Computed values

## cubic CrFeSi (#216), (110) facet, 5.6 Å slab
DFT-LDA results
remark: doubtful: it includes the strain energy of another functional's geometry
surface formation energy: 3.3 J m⁻²

## orthorhombic Zn₂CdS₃ (#36), (110) facet, 17.5 Å slab
GGA-PBEsol results
conduction band minimum below the vacuum level: 4.0 eV

## trigonal La₂SnI₂ (#164), 2D form, 1L
DFT-LDA results
ionization potential: 4.7 eV

## hexagonal Hf₄GaGeC₂ (#187), F_C, sublattice concentration 1/8
GGA-PBEsol results
D(E) averaged from about 0.4 eV below to about 0.4 eV above E_F: 0.342 states/eV per atom

## trigonal Mg₃Sc₉O₂ (#164), Cu_Mg (site 2 of 2), sublattice concentration 1/6
MACE-MPA-0 (machine-learned potential) results
substitutional energy: 0.0 eV

## trigonal ordered Hf₀.₇₅Zr₀.₂₅Se₀.₇₅Te₁.₂₅ (#156), Cl_Te (site 1 of 5), sublattice concentration 1/20
PET-MAD-S 1.6 (machine-learned potential) results
remark: doubtful: it includes the strain energy of another functional's geometry
substitutional energy: -1.4 eV

## tetragonal LaIrCoSi₂ (#119), Si_Co⁰, supercell size: 25 atoms, reference: pure elements
optB86b-vdW results
remark: doubtful: it includes the strain energy of another functional's geometry
E_f: 1.3 eV

## monoclinic ScBiO₄ (#13), (001) facet, 5.3 Å slab
HISS results
calculated E_g: 3.1 eV

## hexagonal TaNi₃ (#194), (0001) facet, 8.5 Å slab
MACE-MPA-0 (machine-learned potential) results
surface formation energy: 2.3 J m⁻²

## hexagonal NbSe₂ (#187), Ir_Nb (site 1 of 3), sublattice concentration 1/12
OFR2 results
D(E) averaged from about 0.4 eV below to about 0.4 eV above E_F: 0.690 states/eV per atom

## monoclinic VPt₃Se₈ (#10)
rVV10 results
D(E) averaged from about 0.4 eV below to about 0.4 eV above E_F: 0.381 states/eV per atom
near-E_F spin polarization: 44.93 %
maximum spin magnetic moment on a single atom: 1.511 Bohr magnetons

## cubic Cu₂O (#224), (311) facet, 6.4 Å slab
vdW-DF results
remark: doubtful: it includes the strain energy of another functional's geometry
surface formation energy: 0.9 J m⁻²

## orthorhombic B₂NP (#31), (100) facet, 7.2 Å slab
r²SCAN+D3(BJ)-ATM results
calculated minimum direct band gap: 2.318 eV

## tetragonal LaAg₂O₄ (#88), V_La⁰, 28-atom supercell
r2SCAN meta-GGA results
avg. 1NN radial relaxation around the defect (+ outward, − inward): 0.233 Å
largest host-atom relaxation distance: 0.282 Å

## Ca2Al2O5 (Ima2), Zr substituting for Ca, 1 in 8
HSE06 hybrid DFT results
substitutional energy: 3.2 eV

## monoclinic Ga₃AlBAs₅ (#8)
sX-LDA results
calculated E_g: 1.0 eV